| crystal | space group | theory | κ<sub>lat</sub> along the highest-conductivity axis (T = 300 K, r2SCAN+rVV10) [W m⁻¹ K⁻¹] |
|---|---|---|---|
| AlGeSe<sub>3</sub> | P-31m | r²SCAN+D4 | 8.9 |